compound; system; functional; remark; result
initially bare TiN(100), after 5.6 exchanges per nm² of N for O; one impact of a neutral 25 eV Ar atom, perpendicular incidence, aimed at a spot 0.1 Å from the uppermost Ti, trajectory missing an Ti 0.2 Å below the top by 0.10 Å and an N at the top by 1.94 Å, substrate temperature 0 K, depths below the highest host atom, negative above it; r2SCAN molecular dynamics; one trajectory, not a mean; "change in potential energy ΔU at t = 44.9 fs 14.46 eV; change in potential energy ΔU at t = 63.5 fs 13.98 eV; change in potential energy ΔU at t = 81.6 fs 12.69 eV; change in potential energy ΔU at t = 98.6 fs 7.50 eV; change in potential energy ΔU at t = 114.1 fs 9.39 eV; change in potential energy ΔU at t = 130.9 fs 10.21 eV"
rearranged amorphous Si₃N₄ with F and NH; one impact of a neutral 35 eV Ar atom, normal incidence at 0 K, aimed 0.1 Å off the highest Si, the path missing an F 0.6 Å above the top by 0.69 Å and an Si 0.8 Å below the top by 0.10 Å, z measured downward from the host's highest atom, negative above it; r2SCAN molecular dynamics; "the total energy wasn't well conserved; one trajectory, not a mean; a learned potential made the glass"; "change in potential energy ΔU at t = 1 fs -0.01 eV; change in potential energy ΔU at t = 6 fs 0.14 eV; change in potential energy ΔU at t = 11 fs 1.88 eV; change in potential energy ΔU at t = 16.5 fs 9.49 eV; change in potential energy ΔU at t = 17.7 fs 10.57 eV; change in potential energy ΔU at t = 23.9 fs 5.56 eV"
Br/Si(100)-(2×1) (two Br per dimer, one on each atom); one impact of a neutral 75 eV Ar atom, normal incidence, aim point 0.1 Å from the highest-lying Si, line–atom distances 0.77 Å (Br, 2.1 Å above top) and 0.10 Å (Si, at top), 0 K slab, depth = distance below the highest host atom, negative when above; r2SCAN molecular dynamics; "the total energy wasn't well conserved; one trajectory, not a mean"; "change in potential energy ΔU at t = 19.6 fs 22.80 eV; change in potential energy ΔU at t = 24.7 fs 6.57 eV; change in potential energy ΔU at t = 66.2 fs 23.09 eV; change in potential energy ΔU at t = 154 fs 35.17 eV; change in potential energy ΔU at t = 212.4 fs 38.80 eV; change in potential energy ΔU at t = 293.4 fs 33.12 eV"
(0001) surface of α-quartz SiO₂ bearing 9.7 geminal silanols per nm²; one impact of a neutral 50 eV Ar atom, incident along the normal, aimed at a point 0.1 Å from the highest Si atom, on a line that passes 1.36 Å from O at the top and 1.42 Å from O 0.2 Å below the top, slab at 0 K, depths below the host's highest atom, negative above it; r2SCAN molecular dynamics; "the total energy wasn't well conserved; one trajectory, not a mean"; "change in potential energy ΔU at t = 36 fs 20.63 eV; change in potential energy ΔU at t = 59.4 fs 29.00 eV; change in potential energy ΔU at t = 82 fs 31.49 eV; change in potential energy ΔU at t = 104.8 fs 33.18 eV; change in potential energy ΔU at t = 127.7 fs 30.63 eV; change in potential energy ΔU at t = 149.6 fs 27.75 eV"
rearranged form of bare monoclinic HfO2(001), then modified (added HCl: 5.7 per nm²); recoil ejection of HfCl from the surface, simulated at 0 K in a 1.06 nm² cell, one trajectory: HfCl (5 Hf-O and 1 Hf-Cl bonds to the surface, Hf 2.21 Å below the highest atom) kicked as a whole along the outward normal with 15.44 eV; r2SCAN molecular dynamics; may be off, as the trajectory didn't conserve energy well; "change in potential energy ΔU at t = 14.8 fs 1.77 eV; change in potential energy ΔU at t = 29.8 fs 3.27 eV; change in potential energy ΔU at t = 46.3 fs 4.34 eV; change in potential energy ΔU at t = 65.8 fs 6.59 eV; change in potential energy ΔU at t = 89.49 fs 7.41 eV; change in potential energy ΔU at t = 117.97 fs 9.12 eV"
(0001) surface of graphite; one impact of a neutral 80 eV Ar atom, normally incident on a substrate at 0 K, aimed 0.1 Å off the center of the widest hollow among the outermost atoms, along a line 1.32 and 1.36 Å from two top-layer carbon atoms, depths from the outermost substrate atom, negative on the vacuum side; r2SCAN molecular dynamics; one trajectory, not a mean; "change in potential energy ΔU at t = 0.7 fs -0.02 eV; change in potential energy ΔU at t = 4 fs 0.46 eV; change in potential energy ΔU at t = 7.3 fs 3.88 eV; change in potential energy ΔU at t = 10.8 fs 16.92 eV; change in potential energy ΔU at t = 13.1 fs 28.44 eV; change in potential energy ΔU at t = 14.9 fs 34.36 eV"
W(100) without adsorbates; one impact of a neutral 25 eV He atom, perpendicular impact on a slab at 0 K, lateral offsets of 1.86 and 1.99 Å from two uppermost W atoms, depth positive below the highest host atom and negative above; r2SCAN molecular dynamics; one trajectory, not a mean; "change in potential energy ΔU at t = 0.4 fs 0.07 eV; change in potential energy ΔU at t = 2.3 fs 0.22 eV; change in potential energy ΔU at t = 4.1 fs 0.60 eV; change in potential energy ΔU at t = 6 fs 1.40 eV; change in potential energy ΔU at t = 8 fs 3.00 eV; change in potential energy ΔU at t = 10 fs 5.64 eV"
rearranged form of bare β-Ga2O3(010), then modified (O replaced by 2 Cl: 0.7 per nm²); recoil ejection of GaCl from the surface, kick along the outward normal to the group GaCl as a whole with ligands that it shared with its neighbours, which has 3 Ga-O and 1 Cl-Ga bonds to the surface and whose Ga lies 0.93 Å below the highest atom, 1.37 nm² cell at 0 K, one trajectory after a recoil of 10.31 eV; r2SCAN molecular dynamics; -; "change in potential energy ΔU at t = 148.15 fs 7.15 eV; change in potential energy ΔU at t = 193.15 fs 7.15 eV"
clean Ge(100)-p(2×2) buckled-dimer surface after addition of 3.1 HF per nm²; recoil ejection of F from the surface, outward normal impulse on an outermost fluorine atom bound to 1 surface germanium atom, recoil energy 5.242 eV, one trajectory in a 1.28 nm² simulation cell at 0 K; r2SCAN molecular dynamics; -; "change in potential energy ΔU at t = 7.74 fs 1.31 eV; change in potential energy ΔU at t = 16.64 fs 2.64 eV; change in potential energy ΔU at t = 27.14 fs 3.45 eV; change in potential energy ΔU at t = 40.64 fs 3.94 eV; change in potential energy ΔU at t = 57.14 fs 4.24 eV"
Si0.5Ge0.5(100)-(2×1), with one Cl on each dimer atom; one impact of a neutral 50 eV Ar atom, incident along the normal, on a line that passes 1.58 Å from Cl 1.9 Å above the top and 1.82 Å from Si 2.5 Å below the top, slab at 0 K, depths below the host's highest atom, negative above it; r2SCAN molecular dynamics; one trajectory, not a mean; "change in potential energy ΔU at t = 0.8 fs -0.02 eV; change in potential energy ΔU at t = 5 fs 0.04 eV; change in potential energy ΔU at t = 9.2 fs 0.65 eV; change in potential energy ΔU at t = 13.5 fs 3.31 eV; change in potential energy ΔU at t = 17.9 fs 8.18 eV; change in potential energy ΔU at t = 22.6 fs 8.95 eV"